At the DFT (LDA) level, Ti-substituted ZrO2 with the tetragonal P42/nmc structure and an Ti cation fraction of 12.5% (epitaxial constraint: polar phase (001), biaxial strain -2%, orientation of lowest energy for this phase, 1 SQS, Zr28Ti4O64) (remark: the same calculation in r2SCAN+rVV10 missed its lab check) shows a direction-averaged clamped-strain static permittivity of 40.5, a static εzz at fixed strain, z along the film normal and the fourfold axis normal to z of 51.0, a smallest eigenvalue of the static εr tensor at zero strain change of 21.6, a median principal value of the static relative permittivity tensor, constant strain of 47.1 and a highest principal static k value at fixed strain of 52.7.

At the one-shot HSE06 on r²SCAN+rVV10 orbitals and geometries level, a freestanding (111)-oriented Hf0.5Zr0.5O2 thin film 3 cation layers thick, cut from the ferroelectric orthorhombic Pca2_1 phase (spontaneous polarization along c, Hf/Zr/Hf/Zr plane sequence, top and bottom surfaces each with 4 H2O added per 45 Å²) (remark: not checked against measurements; some molecules are loosely bound and turn easily; sensitive to the arrangement of H) shows an ionization energy shift with respect to the bare film (referenced to the bulk band edge, average of both faces) of -0.66 eV.